## K<sub>2</sub>AlInTe<sub>4</sub> in No. 121
PBEsol results
m<sub>e</sub>*: 0.31 mₑ

## HfGaZn in No. 74, keeping the HfGaAl lattice
r²SCAN results
average nearest-neighbour interatomic distance: 2.755 Å
mean bond length between the Zn site and its 6 nearest neighbours: 2.610 Å

## PtAlPb in F-43m
PBEsol results
enthalpy of formation: -0.37 eV/atom

## scandium monotelluride (ScTe) in No. 194, at 1.5 GPa
HSE06 results
remark: without LO-TO splitting
maximum zone-center phonon frequency (no LO-TO splitting): 234 cm-1